α-cristobalite SiO2(101) surface with 4.9 single silanol groups per nm², band of the bend of OH bonded to Si (mixed with the Si-O stretch of OH bonded to Si; motion of the slab's own bonds; the lower in wavenumber of 2 such; 2 modes per cell) at the reacting site before the step O-Hf(C5H5)(OH)2* + H2O → O-Hf(OH)3* + CpH (earlier: HfCp(NMe2)3 binds at O-H and loses NMe2 as HNMe2, then H2O replaces the grafted group's NMe2 with OH, releasing HNMe2 (twice)), cell area 1.6 nm²
functional: rev-vdW-DF2
remark: not checked against measurements
IR intensity per cell with the field normal to the surface: 4.1 km/mol

clean (111) surface of iridium, band of the bend of CH bonded to two C and Ir (the 5th highest in wavenumber of 5 such; 3 modes per cell) at the reacting site before the step C5H5* + H* → CpH (earlier: CpH dissociates at a bond to H), cell area 1.0 nm²
functional: r²SCAN+rVV10
remark: not checked against measurements
IR intensity per cell with the field normal to the surface: 20 km/mol

(0001) surface of β-Si3N4 bearing 6.0 OH and 6.0 NH per square nanometer, band of the Si-O stretch of O bonded to Hf and Si (mixed with the Hf-O stretch of O bonded to Hf and Si; one mode per cell) at the reacting site after the step O-H* + HfCl4 → O-HfCl3* + HCl, cell area 1.5 nm²
functional: GGA-PBEsol
remark: not checked against measurements; the product may have lower forms; rough, from few k-points
total in-plane IR intensity per cell (both components added): 170 km/mol

a-InGaZnO4, bare surface, band of the rock of CH3 bonded to Ga (mixed with the rock of CH3 bonded to Al; 2 modes per cell) at the reacting site before the step AlMe2* → AlMe* + Me* (earlier: AlMe3 monomer dissociates at its bond to Me), cell area 1.2 nm²
functional: rev-vdW-DF2
remark: not checked against measurements; one small patch, and a learned potential made the glass
IR intensity per cell with the field normal to the surface: 1.5 km/mol

hydroxylated m-ZrO2(001) with 7.5 bridging OH/nm², band of the bend of OH bonded to two Zr (the highest in wavenumber of 4 such; 3 modes per cell) at the reacting site before the step O-H* + SiMe3(NMe2) → O-SiMe3* + HNMe2, cell area 1.1 nm²
functional: rev-vdW-DF2
remark: not checked against measurements
IR intensity per cell with the field normal to the surface: 4.1 km/mol

clean (110) surface of molybdenum, band of the rock of CH3 bonded to Mo and Si (the 3rd highest in wavenumber of 3 such; one mode per cell) at the reacting site after the step SiHMe3 → SiMe3* + H*, cell area 1.1 nm²
functional: rev-vdW-DF2
remark: not checked against measurements; the product may have lower forms
IR intensity per cell with the field normal to the surface: 0.0 km/mol

clean (0001) surface of ruthenium, band of the symmetric Ti-Cl stretch of Cl bonded to Ru and Ti (mixed with the Ti-Cl stretch of Cl bonded to two Ru and Ti; Ru-Ti stretch of Ti bonded to three Cl and Ru; one mode per cell) at the reacting site after the step TiCl4 → TiCl3* + Cl*, cell area 1.0 nm²
functional: r²SCAN+rVV10
remark: not checked against measurements; the product may have lower forms
IR intensity per cell with the field normal to the surface: 5.6 km/mol

GaN(10-10) (clean surface), band of the antisymmetric Ga-N stretch of NH bonded to three Ga (2 modes per cell) at the reacting site after the step H2O(g) → OH* + H* (at two bonded surface atoms (bare Ga and bare N)), cell area 1.3 nm²
functional: rev-vdW-DF2
remark: not checked against measurements; the product may have lower forms; less sure, as it couples to atoms that were held
IR intensity per cell with the field normal to the surface: 0.5 km/mol

H-terminated Si(100)-(2×1) (one H per dimer atom), band of the symmetric C-H stretch of CH2 bonded to two C (mixed with the symmetric C-H stretch of CH2 bonded to C and Si; one mode per cell) at the reacting site after the step Si-H* + Si(nPr)Cl3 → Si-Si(nPr)Cl2* + HCl, cell area 1.2 nm²
functional: GGA-PBEsol
remark: not checked against measurements; the product may have lower forms
IR intensity per cell with the field normal to the surface: 4.3 km/mol

pristine m-HfO2(-111) surface, band of the antisymmetric Si-Cl stretch of Cl bonded to Si (one mode per cell) at the reacting site after the step SiCl4 → SiCl3* + Cl*, cell area 1.3 nm²
functional: r²SCAN+rVV10
remark: not checked against measurements; the product may have lower forms
IR intensity per cell with the field normal to the surface: 8.0 km/mol

hydroxyl-terminated α-Al2O3(0001) (15.3 μ-OH/nm²), band of the rock of CH3 bonded to N (the 3rd highest in wavenumber of 3 such; 2 modes per cell) at the reacting site before the step O-H* + O-SiMe2(NMe2)* → (O)2SiMe2* + HNMe2 (earlier: SiMe2(NMe2)2 binds at O-H and loses NMe2 as HNMe2), cell area 1.4 nm²
functional: GGA-PBEsol
remark: not checked against measurements
IR intensity per cell with the field normal to the surface: 0.0 km/mol

Si0.5Ge0.5(100)-(2×1) with the single dangling bond of every dimer atom passivated by H, band of the Si-H stretch of SiH bonded to three Ge (mixed with the Si-H stretch of SiH bonded to two Ge and Si; one mode per cell) at the reacting site before the step Si-H* + Hf(NMe2)4 → Si-Hf(NMe2)3* + HNMe2, cell area 1.2 nm²
functional: rev-vdW-DF2
remark: not checked against measurements; one random arrangement of the alloy
IR intensity per cell with the field normal to the surface: 6.8 km/mol

TiN(100), clean surface, band of the antisymmetric Ti-N stretch of N bonded to Mo and five Ti (mixed with the N-Mo stretch of Mo bonded to Cl, N and two O; the higher in wavenumber of 2 such; one mode per cell) at the reacting site after the step MoO2Cl2 → MoO2Cl* + Cl*, cell area 1.2 nm²
functional: r²SCAN+rVV10
remark: not checked against measurements; the product may have lower forms
IR intensity per cell with the field normal to the surface: 0.0 km/mol

bare W(110), band of the bend of CH bonded to two C and two W (mixed with the bend of CH bonded to two C and W; the 5th highest in wavenumber of 5 such; one mode per cell) at the reacting site after the step RuCp2 → Ru(C5H5)* + C5H5*, 1.1 nm² cell
functional: rev-vdW-DF2
remark: not checked against measurements; the product may have lower forms
IR intensity per cell with the field normal to the surface: 0.0 km/mol

p(2×2) buckled-dimer reconstruction of clean Ge(100), band of the torsion of CH3 bonded to N (4 modes per cell) at the reacting site after the step Hf(NEtMe)4 → Hf(NEtMe)3* + NEtMe*, cell area 1.3 nm²
functional: rev-vdW-DF2
remark: not checked against measurements; the product may have lower forms
IR intensity per cell with the field normal to the surface: 1.7 km/mol

NH2/H-terminated AlN(10-10) (one NH2 on each surface Al, one H on each surface N), band of the rock of NH2 bonded to Al (6 modes per cell) at the reacting site before the step N-H* + MoO2Cl2 → N-MoO2Cl* + HCl, cell area 0.9 nm²
functional: GGA-PBEsol
remark: not checked against measurements; rough, from few k-points
total in-plane IR intensity per cell (both components added): 220 km/mol